Calculated properties

| formula | symmetry | case | method | result |
|---|---|---|---|---|
| CdHgZnSe3 | #44 | -2.25% uniaxial deformation along [100], cell otherwise fixed | MACE-MPA-0 (machine-learned potential) | strain-induced change in total energy 3.187 meV/atom; stress along the uniaxial loading direction (positive for tension) -1.633 GPa |
| Pb2SnNb3O9 | #164 | +2% uniaxial deformation along [11-20] | PET-OMAD-S (machine-learned potential) | strain-induced change in total energy 1.681 meV/atom; stress along the uniaxial loading direction (positive for tension) 2.088 GPa |
| beta-tridymite SiO2 | #194 | -1.2% uniaxial deformation along [11-20] | non-SCC DFTB (tight binding) | strain-induced change in total energy 1.142 meV/atom; stress along the uniaxial loading direction (positive for tension) -1.879 GPa |
| CaCu5-type YCu5 | - | (0001)-plane biaxial strain: -1.5%, cell clamped out of plane | DFT (LDA) | strain-induced change in total energy 6.180 meV/atom; average in-plane stress (σxx + σyy)/2 (tensile > 0) -4.866 GPa |
| marcasite FeS2 | Pnnm | +2% biaxial strain in the (001) plane | DFT-PBE | strain-induced change in total energy 10.54 meV/atom; average in-plane stress (σxx + σyy)/2 (tensile > 0) 6.160 GPa |
| HfNbTi2O8 | #35 | +1% uniaxial deformation along [100] | MACE-MPA-0 (machine-learned potential) | strain-induced change in total energy 1.050 meV/atom; stress along the uniaxial loading direction (positive for tension) 2.872 GPa |
| InAlO3 | #146 | (0001) biaxial strain, ε = -1% | MACE-MPA-0 (machine-learned potential) | strain-induced change in total energy 2.868 meV/atom; average in-plane stress (σxx + σyy)/2 (tensile > 0) -4.015 GPa |
| LiBaBi | #189 | +2% uniaxial deformation along [0001] | PBE+D3 | strain-induced change in total energy 1.904 meV/atom; stress along the uniaxial loading direction (positive for tension) 0.898 GPa |
| WC-type VN | #187 | +1% uniaxial deformation along [1-100] | SevenNet-l3i5 (machine-learned potential) | strain-induced change in total energy 1.178 meV/atom; stress along the uniaxial loading direction (positive for tension) 4.363 GPa |
| Cs2Pb2Cl3Br3 | P-4m2 | +2% biaxial strain in the (001) plane, other dimensions held | PET-MAD-S 1.6 (machine-learned potential) | strain-induced change in total energy 5.450 meV/atom; average in-plane stress (σxx + σyy)/2 (tensile > 0) 1.021 GPa |
| GeSi3C4 | #156 | (0001) biaxial strain, ε = -1% | DFT-PBEsol | strain-induced change in total energy 4.074 meV/atom; average in-plane stress (σxx + σyy)/2 (tensile > 0) -5.948 GPa |
| YRe2SiC | #63 | (001) biaxial strain, ε = +1% | PET-OMat-S (machine-learned potential) | strain-induced change in total energy 3.117 meV/atom; average in-plane stress (σxx + σyy)/2 (tensile > 0) 3.109 GPa |